formula & symmetry & theory & remark & energy of formation [eV per atom] \\
\hline
Cu$_{3}$NbSe$_{3}$Te & R3m & DFT (PBEsol) & - & -0.43 \\
ZrVAg & P4/nmm & HSE06 hybrid DFT & - & 0.01 \\
InGeS3 & C2/m & rVV10 & - & -0.48 \\
W$_{6}$IrNi & Pm$\bar{3}$ & DFT (PBEsol) & - & 0.06 \\
ZrTiZnN & P2/m & AM05 & doubtful: it includes the strain energy of another functional's geometry & -1.10 \\
Ce$_{6}$Ga$_{2}$ON & Fm$\bar{3}$m & DFT (PBEsol) & - & -1.06 \\
NbSn$_{3}$S$_{8}$ & P$\bar{3}$m1 & r2SCAN+D3(BJ) & - & -0.70 \\
B$_{3}$GaP$_{4}$ & P3m1 & r2SCAN meta-GGA & - & -0.27 \\
YInCu$_{2}$Te$_{4}$ & P2/m & PET-OMat-S (machine-learned potential) & - & -0.49 \\
SnSi$_{11}$ & Pmm2 & PET-OMAD-S (machine-learned potential) & - & 0.04 \\
TaW$_{2}$Mo & Imm2 & HSE06 hybrid DFT & - & -0.11 \\
Ta$_{3}$VCr$_{8}$ & P$\bar{4}$m2 & r2SCAN-L & - & -0.03 \\
MgZnSi2Sb3P & P1 & r2SCAN meta-GGA & - & -0.13 \\
MgSc$_{2}$HfO$_{6}$ & R$\bar{3}$ & DFT (PBEsol) & - & -3.34 \\
YGa$_{3}$N$_{4}$ & R3m & PET-OMat-S (machine-learned potential) & - & -0.63 \\
Ru$_{2}$PtPd & P4/mmm & DFT (PBEsol) & - & 0.17 \\